formula; system; functional; result
aqueous [Ru(CH3N5)(OH)(H2O)4]²⁺; "octahedral, doublet, ligand bound by 1 ring N, protonated at ring N; ligand, in any protonation state: 5-aminotetrazolate"; ωB97M-V/SMD//B3LYP-D4 with no outer waters; "HOMO energy -9.495 eV; LUMO energy (may be a diffuse state) -0.940 eV; continuum solvation energy -912.0 kJ/mol; dipole moment (about the center of mass) 10.76 D"
aqueous [B(C6H5O2)(OH)2]; "trigonal planar, singlet, ligand bound by 1 phenolic O, protonated at phenolic O; ligand, in any protonation state: catecholate"; ωB97M-V/SMD//B3LYP-D4 with no outer waters; "HOMO energy -8.583 eV; LUMO energy (may be a diffuse state) 0.665 eV; continuum solvation energy -58.7 kJ/mol; dipole moment 1.67 D"
[PdCl₂(OH)(H₂O)]⁻ in aqueous solution; square planar, singlet; ωB97M-V/SMD//B3LYP-D4 with no outer waters; "HOMO energy -9.095 eV; LUMO energy (may be a diffuse state) 0.002 eV; continuum solvation energy -271.8 kJ/mol; dipole moment (about the center of mass) 8.57 D"
Ru(NH₂OH)₃(H₂O)₃³⁺ (aq); "octahedral, doublet, ligand bound by 2 O on N and 1 amine N, protonated at O on N and amine N ×2; ligand, in any protonation state: hydroxylamine"; ωB97M-V/SMD//B3LYP-D4 with no outer waters; "HOMO energy -9.999 eV; LUMO energy (may be a diffuse state) -0.999 eV; continuum solvation energy -1790.7 kJ/mol; dipole moment (about the center of mass) 8.56 D"
aqueous [Cu(P2O7)(H2O)4]²⁻; "octahedral, doublet, ligand bound by 2 phosphoryl O; ligand, in any protonation state: pyrophosphate"; ωB97M-V/SMD//B3LYP-D4 with no outer waters; "HOMO energy -9.406 eV; LUMO energy (may be a diffuse state) -0.157 eV; continuum solvation energy -1017.2 kJ/mol; dipole moment (about the center of mass) 27.59 D"
aqueous [FeF3(OH)]²⁻; distorted tetrahedral, quintet; ωB97M-V/SMD//B3LYP-D4 with no outer waters; "HOMO energy -7.244 eV; LUMO energy (may be a diffuse state) 0.972 eV; continuum solvation energy -907.7 kJ/mol; dipole moment (about the center of mass) 2.24 D"
[Zn(H₃SiO₄)₂(H₂O)₃](aq); "trigonal bipyramidal, singlet, ligand bound by 2 O, protonated at O ×6; ligand, in any protonation state: silicate"; ωB97M-V/SMD//B3LYP-D4 with no outer waters; "HOMO energy -10.258 eV; LUMO energy (may be a diffuse state) 0.322 eV; continuum solvation energy -258.0 kJ/mol; dipole moment 21.12 D"
[Al(C₂H₄NO₂)(H₂O)₄]²⁺ complex in water; "octahedral, singlet, ligand bound by 1 O on N and 1 carbonyl O, protonated at amide N; ligand, in any protonation state: acetohydroxamate"; ωB97M-V/SMD//B3LYP-D4 with no outer waters; "HOMO energy -9.531 eV; LUMO energy (may be a diffuse state) 0.324 eV; continuum solvation energy -907.3 kJ/mol; dipole moment (about the center of mass) 10.56 D"
aqueous C6H7N3O2²⁻; "singlet; ligand, in any protonation state: L-histidinate"; ωB97M-V/SMD//B3LYP-D4 with no outer waters; "HOMO energy -7.511 eV; LUMO energy (may be a diffuse state) 1.220 eV; continuum solvation energy -785.0 kJ/mol; dipole moment (about the center of mass) 5.70 D"
[Y(HO₂)₂(H₂O)₅]⁺ in aqueous solution; "distorted tricapped trigonal prismatic, singlet, ligand bound by 2 O and 2 OH, protonated at coordinated O ×2; ligand, in any protonation state: peroxide"; ωB97M-V/SMD//B3LYP-D4 with no outer waters; "HOMO energy -9.562 eV; LUMO energy (may be a diffuse state) 0.469 eV; continuum solvation energy -416.9 kJ/mol; dipole moment (about the center of mass) 10.80 D"
[BiF₃(H₂O)₂](aq); distorted square pyramidal, singlet; ωB97M-V/SMD//B3LYP-D4 with no outer waters; "HOMO energy -10.998 eV; LUMO energy (may be a diffuse state) 0.821 eV; continuum solvation energy -170.5 kJ/mol; dipole moment 11.60 D"
aqueous [Cu(C3H4N2)(OH)(H2O)3]⁺; "square pyramidal, doublet, ligand bound by 1 ring N, protonated at ring N; ligand, in any protonation state: pyrazole"; ωB97M-V/SMD//B3LYP-D4 with no outer waters; "HOMO energy -9.780 eV; LUMO energy (may be a diffuse state) -0.361 eV; continuum solvation energy -297.3 kJ/mol; dipole moment (about the center of mass) 6.24 D"
[WO₂F(OH)₂(H₂O)]⁻ in aqueous solution; distorted octahedral, singlet; ωB97M-V/SMD//B3LYP-D4 with no outer waters; "HOMO energy -10.412 eV; LUMO energy (may be a diffuse state) 0.855 eV; continuum solvation energy -317.7 kJ/mol; dipole moment (about the center of mass) 8.61 D"
[SbCl(OH)₃]⁻ in aqueous solution; seesaw, singlet; ωB97M-V/SMD//B3LYP-D4 with no outer waters; "HOMO energy -9.028 eV; LUMO energy (may be a diffuse state) 0.942 eV; continuum solvation energy -248.0 kJ/mol; dipole moment (about the center of mass) 3.79 D"
aqueous [In(C6H4O2)2(H2O)2]⁻; "octahedral, singlet, ligand bound by 4 phenolic O; ligand, in any protonation state: catecholate"; ωB97M-V/SMD//B3LYP-D4 with no outer waters; "HOMO energy -7.238 eV; LUMO energy (may be a diffuse state) 0.453 eV; continuum solvation energy -292.9 kJ/mol; dipole moment (about the center of mass) 3.55 D"
[MoO₂(C₉H₆NO)(OH)(H₂O)](aq); "distorted octahedral, singlet, ligand bound by 1 phenolic O and 1 ring N; ligand, in any protonation state: 8-hydroxyquinolinate"; ωB97M-V/SMD//B3LYP-D4 with no outer waters; "HOMO energy -8.300 eV; LUMO energy (may be a diffuse state) -0.322 eV; continuum solvation energy -108.4 kJ/mol; dipole moment 14.52 D"